First-principles data

Calculations on Al3In2As3P2 (R3m, #160) (+1% (0001) biaxial strain) with SevenNet-l3i5 (machine-learned potential) yield a strain energy per atom of 1.946 meV per atom and an average in-plane stress (tensile positive) of 1.247 GPa.